DFT results

According to DFT (r2SCAN), InCu3 [Pmmn, orthorhombic] has a ΔE_f of -0.01 eV per atom.
At the r²SCAN+rVV10 level, the WBa2O3F4(010) surface [Cc, monoclinic] shows a surface formation energy of 0.64 J/m^2.
According to r²SCAN+rVV10, Cr2VO8 [C2/m] (remark: the magnetic order is undecided) has a largest local moment of 0.59 μB, a μ_0M_s of 0.08 T, a Fermi-level spin polarization magnitude of 99 % and an E(lowest non-FM order) − E(FM) of 0.0 meV per magnetic atom.
At the DFT (r2SCAN) level, Zr4CO [Pnc2] shows a shear modulus of 78 GPa and a Young's modulus of 202 GPa.
At the DFT (r2SCAN) level, PbSrGeO5 [P-1, triclinic] shows a cell volume per atom of 14.4 Å³/atom.
At the r²SCAN+rVV10 level, FeZnSi2O6 [C2/c, monoclinic] (remark: the magnetic order is undecided) shows a largest local moment of 3.46 μB, a μ_0M_s of 0.43 T and an E(lowest non-FM order) − E(FM) of -2 meV per magnetic atom.
According to r²SCAN+rVV10, Bi2CaTe4 [R-3m, rhombohedral] has a ρ of 6.67 g/cm3, an energy above the lowest-energy combination of other phases of 23 meV/atom and a cohesive energy of 3.19 eV per atom.
According to DFT (r2SCAN), LiInO2 [I41/amd] has a net magnetization of 0.00 Bohr magnetons per atom.